RbKI2 (#225) | r2SCAN | electronic part of the relative permittivity at the r²SCAN level: 3.11
AcOI (#129) | r2SCAN+rVV10 | mean atomic volume: 27.8 Å^3/atom
Sc2Rh3Pb (#123), (001) facet | r2SCAN+rVV10 | specific surface energy: 1.11 J/m^2
Th2Cu2In (#127) | r2SCAN | density: 10.33 g/cc | energy relative to competing phases: -13 meV/atom | cohesive energy of the solid: 4.72 eV atom⁻¹ | density of states at the Fermi energy: 0.76 per eV per atom
orthorhombic YF3 (Pnma) | r2SCAN | total magnetic moment per atom: 0.00 μ_B/atom
Ca3S2F2 (#166) | PBEsol | total magnetic moment per atom: 0.00 μ_B/atom
TlBiO2 (#15), (010) facet | HSE06, with the vacuum from r2SCAN+rVV10 | HSE06 ionisation potential (IP): 4.71 eV | E_vac − E_CBM (HSE06, most stable face): 2.95 eV
Ba3(BO3)P (#194), (11-20) facet | r2SCAN+rVV10 | valence band maximum below the vacuum level: 2.70 eV
Si: silicon with 1 B and 2 Zn added, and 1 Si removed, in charge state +1, structure 1e104b | Our DFT code (PBEsol) | ΔE vs. initial structure: -2.56 eV
Ba2RhIrSb2 (P-4m2) | r2SCAN+rVV10 | theoretical band-gap energy: 0.00 eV
CaCd2TeO6 (Pc) | r2SCAN | total magnetic moment per atom: 0.00 μ_B/atom
LiPaRh2 (Fm-3m) | r2SCAN | mean atomic volume: 17.0 Å^3/atom
Rh3Ni/Rh(111) at −1% strain | RPBE with the computational hydrogen electrode | overpotential for the oxygen reduction reaction: 1.24 V | overpotential η of hydrogen evolution: 0.28 V
Li3AgCl4 (#215) | r2SCAN | density: 2.55 g/cc | energy relative to competing phases: 19 meV/atom
NiCuH (#123) | r2SCAN+rVV10 | formation energy per atom: -0.01 eV atom⁻¹
Ca4O3(OH)2 (#164) | evGW0 | theoretical band-gap energy: 7.26 eV
ZrIrZn (#62), (210) facet | RPBE (remark: on (210), nearest to Ir) | RPBE energy of CH4 fragments coadsorbed on neighboring sites: 0.35 eV
In4P3As on GaIn3As4 at +0% strain, cation first | VASP (PBE) (remark: positive if it keeps its carrier in the second material) | valence band offset (VBO): 0.206 eV | conduction band edge discontinuity at the interface: 0.354 eV
AuThN (#166) | r2SCAN+rVV10 | density: 11.89 g/cc | cohesive energy of the solid: 6.35 eV atom⁻¹
LiHg2InTe4 (#121) | derived from a search for surface states (r2SCAN+rVV10) | surface-to-bulk band gap ratio at the slab's level of theory: 100 %
BaLu2NiO5 (#127) | HSE06 | theoretical band-gap energy: 4.28 eV
LaRuIn (#189) | r2SCAN | density: 8.57 g/cc | energy relative to competing phases: 100 meV/atom | cohesive energy of the solid: 4.59 eV atom⁻¹ | density of states at the Fermi energy: 0.73 per eV per atom
TiN on GaN with an interlayer of ten aluminum nitride planes followed by two gallium nitride planes (strain −1%, indium in plane no. 4 of the channel) | Our DFT code (PBE) (remark: planes in order from the GaN) | sheet electron density: 22.6 10¹²/cm² | mean height of the potential barrier: 1.79 eV | minimum nitride-plane buckling: 0.59 angstrom | electron gas depth: 8.00 angstrom | energy difference between subbands: 1.08 eV
HgSn7F32 (#123) | optB86b-vdW | formation energy per atom: -2.26 eV atom⁻¹